Simulation summary

Within DFT (r2SCAN), Fe14GeMn (space group Cmmm, No. 65) is found to have a net moment of 2.5 μB per atom.
the GaHg2Ta (111) surface (space group P4/mmm, No. 123) was studied in DFT (r2SCAN), where its surface energy equals 0.6 J/m².
Within B3LYP, AlCu16Ge7NdS32Zn7 (space group Cm, No. 8) is found to have a density of 4.08 g/cm³ and an energy above competing phases of 30 meV/atom.
The (210) surface of Sr2BiAlS5 (space group Pnma) was studied in r2SCAN+rVV10, where its surface energy equals 0.5 J/m².
Within DFT (r2SCAN), Au4Li3 (space group R-3, No. 148) is found to have a net moment of 0.0 μB per atom.
Within r2SCAN+rVV10, ZrSb2 (space group P4/nmm) is found to have a net moment of 0.0 μB per atom.
Within r2SCAN+U, β-alumina-type Fe11KO17 is found to have an energy of formation of -1.7 eV per atom.
N3Zr4 (space group C2/m, No. 12) was studied in DFT (r2SCAN), where its elongation of the equilibrium shape equals 1, its flatness of the equilibrium shape equals 1.03, its share of the equilibrium shape on its main form of face equals 63 %, its mean surface energy of the equilibrium shape equals 1.67 J/m², its formation energy of a 5 nm particle equals -1.497 eV per atom and its sphericity of the equilibrium shape equals 0.83.
Within hybrid DFT (HSE06), AgSTl (space group Pnma, No. 62) is found to have a calculated least direct gap of 1.07 eV and a calculated band gap with spin-orbit coupling of 0.98 eV.
Within DFT (r2SCAN), an isolated O impurity in N5Ti2W3 (space group Ama2, No. 40) is found to have a heat of solution of O on N's site of -1.31 eV, a heat of solution of O on N's site at saturation of 2.22 eV and a change of volume by one atom of O on N's site of 0.8 Å³.
Within DFT (r2SCAN), Pd6SiSr2 (space group R-3m, No. 166) is found to have a net moment of 0.0 μB per atom.
the CsP2RbSn2 (201) surface (space group P21/m, No. 11) was studied in DFT (r2SCAN), where its surface energy equals 0.2 J/m².
The (111) surface of Mn2SnO6 (space group P42/mnm) was studied in DFT (r2SCAN), where its surface energy equals 1.6 J/m².
Within DFT (r2SCAN), GeLa2MgO6 (space group R-3, No. 148) is found to have an energy of formation of -3.1 eV per atom.
Within r2SCAN+rVV10, As2Bi4S3 (space group P-3m1, No. 164) is found to have an energy of formation of -0.2 eV per atom.
FeNi3 (space group Pmmn, No. 59) was studied in DFT (r2SCAN), where its energy of formation equals -0.1 eV per atom.